r2SCAN run on Si₃₄B₂C₃₅O [Pmm2, no. 25] finished: K_0 = 224 GPa
r²SCAN+rVV10 run on HfSnN2 [R3m] finished: K_0 = 63 GPa
r2SCAN run on AlGaRh [F4̄3m, no. 216] finished: K_0 = 137 GPa
r2SCAN run on Mn7Ni2Al7 [P4/mmm] finished: K_0 = 97 GPa
r²SCAN+rVV10 run on HfMgY₂Te₆ [P3̄1m, no. 162] finished: K_0 = 32 GPa
r2SCAN run on ordered CaTe₀.₂S₀.₈ [R3̄m, no. 166] finished: K_0 = 56 GPa
r2SCAN run on HoTaO4 [C2/c] finished: K_0 = 171 GPa
r2SCAN run on InCu₃ [Pm3̄m, no. 221] finished: K_0 = 129 GPa
r²SCAN+rVV10 run on BaCu2TiS4 [P21/c] finished: K_0 = 43 GPa
r2SCAN run on ReNbBaO₇ [P2₁, no. 4] finished: K_0 = 55 GPa
r²SCAN+rVV10 run on Nb₂SrSe₄ [P2₁/m, no. 11] finished: K_0 = 68 GPa
r2SCAN run on AlAsS₄ [P4̄2c, no. 112] finished: K_0 = 15 GPa
r2SCAN run on CrAl₂Bi₈Si₉O₃₆ [P1, no. 1] finished: K_0 = 53 GPa
r2SCAN run on Co3WN4 [Pmn21] finished: K_0 = 144 GPa
r2SCAN run on CrMgO₄ [C2/m, no. 12] finished: K_0 = 95 GPa
r²SCAN+rVV10 run on HfSi₃S₈ [P2₁, no. 4] finished: K_0 = 21 GPa
r²SCAN+rVV10 run on CaBiMn2GaO8 [P21/m] finished: K_0 = 140 GPa
r²SCAN+U run on MnMg₂₂Cu₂O₂₈ [C2/m, no. 12] finished: K_0 = 150 GPa
r2SCAN run on In₂Ni₃Ge [P6/mmm, no. 191] finished: K_0 = 126 GPa
r2SCAN run on Al₂Ni₃Li [P3̄m1, no. 164] finished: K_0 = 140 GPa
r2SCAN run on TaWMnSi6 [I4mm] finished: K_0 = 191 GPa
r²SCAN+rVV10 run on ordered ZnTe₀.₈Se₀.₂ [P3m1, no. 156] finished: K_0 = 54 GPa
r²SCAN+rVV10 run on AlBeMgAgTe₄ [P3m1, no. 156] finished: K_0 = 47 GPa
r2SCAN run on LaAlBr6 [Pnna] finished: K_0 = 7 GPa